First-principles data

According to rev-vdW-DF2//r2SCAN+rVV10, the reaction Ru(EtCp)2 → C14H17Ru* + H* (by C-H scission; Ru(EtCp)2 = bis(ethylcyclopentadienyl)ruthenium) at a full inhibitor layer of butylphosphonic acid (bound by BuPO3H2 → PC4H10O3* + ½ H2; 5.4 per nm²), less one molecule per cell, on W (110), bare (lateral cell area: 1.48 nm²) (remark: not checked against measurements; an unconfirmed saddle; the reference layer relaxed to a lower form) has a transition-state energy (relative to the separated reactants) of 1.75 eV, an activation barrier (from the adsorbed state) of 2.25 eV and a shift of the transition-state energy by the inhibitor (inhibited less uninhibited surface, each at its best site) of 5.21 eV.

According to optB88-vdW//r2SCAN+rVV10, the reaction [C4H9S]* + Ti(NMe2)4 → NMe2* + [C4H9S]Ti(NMe2)3 (Ti(NMe2)4 = tetrakis(dimethylamido)titanium) at a full inhibitor layer of butanethiol (bound by BuSH → C4H9S* + ½ H2; 5.7 per nm²) on bare Ru(0001) (1.57 nm² cell) (remark: not checked against measurements; a structure isn't fully relaxed; a surface atom is drawn up, over an unknown barrier; an inhibitor lifts off the surface, over an unknown barrier; from a constrained structure, not a true saddle; its electronic state is in doubt) has a transition-state energy (relative to the separated reactants) of 5.91 eV and an activation barrier (from the adsorbed state) of 6.72 eV.

At the optB88-vdW//r2SCAN+rVV10 level, the reaction [CHO2]* + HfCp(NMe2)3 → NMe2* + [CHO2]Hf(C5H5)(NMe2)2 (HfCp(NMe2)3 = (cyclopentadienyl)tris(dimethylamido)hafnium) at a full inhibitor layer of HCOOH (bound by HCOOH + OH* → CHO2* + H2O; 4.1 per nm²) on amorphous SiO2 with 4.1 OH/nm² (lateral cell area: 1.45 nm²) (remark: not checked against measurements; one patch of a glass that a learned potential made; the slab has a lower form) shows a transition-state energy (relative to the separated reactants) of 0.60 eV, an activation barrier (from the adsorbed state) of 1.49 eV, a reaction energy (from the separated reactants to the adsorbed products) of -0.45 eV and a reaction energy (from the separated reactants to the separated products) of -0.68 eV.

According to ωB97M-V//r2SCAN+rVV10, the reaction O-H* + HfCp2Me2 → O-Hf(C5H5)2Me* + CH4 (HfCp2Me2 = bis(cyclopentadienyl)dimethylhafnium) at a full inhibitor layer of (dimethylamino)trimethylsilane (bound by SiMe3(NMe2) + H* → SiC3H9* + C2H7N; 2.5 per nm²) on amorphous HfO2 with 6.7 OH/nm² (lateral cell area: 1.19 nm²) (remark: not checked against measurements; one patch of a glass that a learned potential made) has a transition-state energy (relative to the separated reactants) of 1.38 eV, an activation barrier (from the adsorbed state) of 2.28 eV, a shift of the transition-state energy by the inhibitor (inhibited less uninhibited surface, each at its best site) of 1.72 eV, a reaction energy (from the separated reactants to the adsorbed products) of -0.87 eV and a reaction energy (from the separated reactants to the separated products) of -0.70 eV.

At the rev-vdW-DF2//r2SCAN+rVV10 level, the reaction [C2H3O2]* + MoO2Cl2 → Cl* + [C2H3O2]MoO2Cl at a full inhibitor layer of acetic acid (bound by AcOH + NH2* → C2H3O2* + NH3; 4.3 per nm²) on amorphous Si3N4 film surface with NH2 and NH site densities of 4.3 and 4.3 nm⁻², respectively (lateral cell area: 1.16 nm²) (remark: not checked against measurements; from a constrained structure, not a true saddle; its edge-sharing tetrahedra may be unusually reactive; one patch of a glass that a learned potential made; the slab has a lower form) shows a transition-state energy (relative to the separated reactants) of 1.06 eV and an activation barrier (from the adsorbed state) of 1.84 eV.

According to ωB97M-V//r2SCAN+rVV10, the reaction Mo(MeCp)(CO)2(NO) → Mo(MeCp)(CO)(NO)* + CO (Mo(MeCp)(CO)2(NO) = dicarbonyl(methylcyclopentadienyl)(nitrosyl)molybdenum) at a full inhibitor layer of bis(dimethylamino)dimethylsilane (bound by SiMe2(NMe2)2 + H* → SiC4H12N* + C2H7N; 1.8 per nm²) on amorphous Al2O3 with 7.2 OH per nm² (1.11 nm² cell) (remark: not checked against measurements; an unconfirmed saddle; one patch of a glass that a learned potential made; the slab has a lower form) has a transition-state energy (relative to the separated reactants) of 1.15 eV, an activation barrier (from the adsorbed state) of 1.86 eV and a shift of the transition-state energy by the inhibitor (inhibited less uninhibited surface, each at its best site) of 1.34 eV.

According to rev-vdW-DF2//r2SCAN+rVV10, the reaction HfCp(NMe2)3 → C11H22HfN3* + H* (by C-H scission; HfCp(NMe2)3 = (cyclopentadienyl)tris(dimethylamido)hafnium) at a full inhibitor layer of 3-hexyne (bound by hexyne → C6H9* + ½ H2; 2.7 per nm²), less one molecule per cell, on Cu (111), bare (lateral cell area: 1.48 nm²) (remark: not checked against measurements; an unconfirmed saddle; the inhibitors move aside, over an unknown barrier) has a transition-state energy (relative to the separated reactants) of 0.28 eV, an activation barrier (from the adsorbed state) of 1.12 eV and a shift of the transition-state energy by the inhibitor (inhibited less uninhibited surface, each at its best site) of 0.62 eV.